Calculated properties

trigonal GeZr₂S₃Se₃ [P3m1], +1.5% biaxial strain in the (10-10) plane, other dimensions held by r2SCAN meta-GGA (remark: doubtful: the gap is so narrow that the bands may be crossed or inverted) -> theoretical band gap 0.1 eV
Al2AsP [R3m] by r2SCAN meta-GGA -> formation energy -0.7 eV/atom
tetragonal ordered AlP₀.₂₅As₀.₇₅ [P4̄m2], +2% biaxial strain in the (001) plane by PET-MAD-S 1.6+D3(BJ) (machine-learned potential) -> mean lattice thermal conductivity at 300 K 56.98 W/(m K), lattice thermal conductivity across the c axis at 300 K 63.33 W/(m K), lattice thermal conductivity along the c axis at 300 K 44.26 W/(m K), mean lattice thermal conductivity at 300 K with a single isotope of each element 56.98 W/(m K)
trigonal LaAlSi₂ [P3̄m1] by r2SCAN meta-GGA -> resistivity from phonons at 300 K (in the basal plane) 20.39 μΩ cm, resistivity from phonons at 300 K (along c) 175.5 μΩ cm, electron-phonon coupling constant λ 0.386, electrons' mean free path at 300 K 8.863 nm
trigonal W₄CuAl₃ [P3m1] by r2SCAN meta-GGA -> density of states within about 0.2 eV of the Fermi level 0.536 states/eV per atom
monoclinic ScInW₂N₆ [Pm] by DFT (PBEsol) -> mean electronic relative permittivity 8.364, long-wavelength refractive index (mean over directions) 2.892
PdO2 [P63mc], +1.5% biaxial strain in the (0001) plane by PBEsol+DMFT -> largest lasting moment of a d shell in the paramagnet 0.044 μB, largest instantaneous moment of a d shell 1.120 μB
Mn6N [P-31m] by DFT (PBEsol) -> bulk modulus 313 GPa